{"compound": "bare cubic TaN(100), distorted", "system": "reaction HfCl3* → HfCl2* + Cl* (further dissociation; following HfCl4 → HfCl3* + Cl*; the grafted Hf is bonded to one N of the surface), 1.54 nm² cell", "method": "r2SCAN+rVV10", "remark": "the ideal slab's distortion is peculiar to this cell", "transition-state interatomic distance of the Hf–Cl bond broken in the reaction [Å]": 3.61, "lower bound on the magnitude of the imaginary frequency at the transition state [cm^-1]": 78}